With GGA-PBEsol, we obtain for ordered InCuHfSe0.5S2.5 in Pm an InCuHfSe3–InCuHfS3 mixing energy (P21/m endmembers as reference) of 7.477 meV atom⁻¹. Calculations on ordered InCuHfSe2.5S0.5 in Pm with GGA-PBEsol yield an InCuHfSe3–InCuHfS3 mixing energy (P21/m endmembers as reference) of 3.226 meV atom⁻¹.